Task: estimate the r2SCAN meta-GGA result for the (1 0 0) surface of Fe8 Si1 (I4/mmm).
Answer: surface energy 2.4 J/m²

Q: What does r2SCAN meta-GGA give for the (10-12) surface of Co3 Ga1 Nb2 (P63/mmc)?
A: The surface energy is 2.5 J/m².

Q: What does r²SCAN+rVV10 give for the (0001) surface of Al1 B2 (P6/mmm)?
A: The surface energy is 1.3 J/m².

Q: What does r2SCAN meta-GGA give for the (311) surface of ScNi4Sn (F-43m) (no spin)?
A: The surface energy is 1.8 J/m².

Q: What does r²SCAN+rVV10 give for the (3 3 -1) surface of Al2 Ga1 P3 (Cc)?
A: The surface energy is 1.1 J/m².

Q: What does r2SCAN meta-GGA give for the (1 0 0) surface of Au2 In5 Mg4 (P2/m)?
A: The surface energy is 0.6 J/m².

Task: estimate the r2SCAN meta-GGA result for the (1 0 0) surface of Al1 Cu1 Ge1 S4 (I-4) (remark: may be polar).
Answer: surface energy 1.1 J/m²

Task: estimate the r2SCAN meta-GGA result for the (001) surface of HfPt3 (Pmmn).
Answer: surface energy 1.8 J/m²

Q: What does r2SCAN meta-GGA give for the (10-13) surface of theta-Ni2Si (spin polarisation off)?
A: The surface energy is 2.0 J/m².

Q: What does r2SCAN meta-GGA give for the (21-30) surface of Zr5Al3N (P63/mcm)?
A: The surface energy is 1.9 J/m².

Task: estimate the r2SCAN meta-GGA result for the (101) surface of CaRhIn (Pnma).
Answer: surface energy 0.9 J/m²

Task: estimate the r²SCAN+rVV10 result for the (2 1 1) surface of Cu9 In11 Se20 (I-4).
Answer: surface energy 0.5 J/m²

Q: What does r²SCAN+rVV10 give for the (1 0 3) surface of Bi2 La4 Sn1 (I-42d)?
A: The surface energy is 0.9 J/m².

Task: estimate the r2SCAN meta-GGA result for the (01-18) surface of Cd1 Hg1 Te2 (R3m).
Answer: surface energy 0.2 J/m²

Task: estimate the r2SCAN meta-GGA result for the (1 1 3) surface of As1 Ni6 Si1 (P4/mmm) (spin polarisation off).
Answer: surface energy 1.8 J/m²

Task: estimate the r2SCAN meta-GGA result for the (1 0 0) surface of Cd1 Ge2 P4 Zn1 (I-4).
Answer: surface energy 0.8 J/m²

Task: estimate the r2SCAN meta-GGA result for the (2 2 -1) surface of Au1 B1 Pd4 (C2/c).
Answer: surface energy 1.4 J/m²

Task: estimate the r2SCAN meta-GGA result for the (0001) surface of Mo3 Si2 V3 (R32).
Answer: surface energy 3.1 J/m²

Q: What does r2SCAN meta-GGA give for the (1 0 3) surface of Au1 Cu1 Hg1 S4 Si1 (I-4)?
A: The surface energy is 0.2 J/m².

Task: estimate the r2SCAN meta-GGA result for the (10-12) surface of B1 Ba1 F2 Ga1 O3 (P63/m).
Answer: surface energy 0.8 J/m²

Task: estimate the r2SCAN meta-GGA result for the (11-20) surface of CaCu5-type YCu5 (P6/mmm).
Answer: surface energy 1.6 J/m²

Task: estimate the r²SCAN+rVV10 result for the (3 0 1) surface of Ag5 Te3 (I4/mcm) (remark: perhaps lowered by a distortion).
Answer: surface energy 0.4 J/m²

Task: estimate the r2SCAN meta-GGA result for the (11-21) surface of B1 Mn6 Si2 (P-62m).
Answer: surface energy 1.9 J/m²

Q: What does DFT (PBEsol) give for the (10-14) surface of C2 Ti1 V1 (R-3m)?
A: The surface energy is 1.6 J/m².

Q: What does r²SCAN+rVV10 give for the (0001) surface of Ca1 Sb2 Zn2 (P-3m1)?
A: The surface energy is 0.5 J/m².

Q: What does r2SCAN meta-GGA give for the (1 2 0) surface of Ba2 Ca1 O15 Sr2 Ti5 (Amm2)?
A: The surface energy is 1.2 J/m².

Task: estimate the DFT (PBEsol) result for the (3 0 1) surface of Cr1 Nb4 Si3 (I4/mcm) (spin polarisation off).
Answer: surface energy 2.8 J/m²

Task: estimate the r²SCAN+rVV10 result for the (101) surface of PbZrO4 (I41/a).
Answer: surface energy 1.4 J/m²

Q: What does r2SCAN meta-GGA give for the (4 0 -3) surface of O2 Te4 V3 (C2/m)?
A: The surface energy is 0.2 J/m².

Task: estimate the r2SCAN meta-GGA result for the (100) surface of Sc3Ga5O12 (Ia-3d).
Answer: surface energy 1.5 J/m²

Q: What does DFT (PBEsol) give for the (1 0 2) surface of Ag2 Li2 Sr1 (P4/mmm)?
A: The surface energy is 0.6 J/m².

Task: estimate the r2SCAN meta-GGA result for the (2 3 1) surface of Na2 S2 Zn1 (Ibam) (remark: perhaps lowered by a distortion).
Answer: surface energy 0.4 J/m²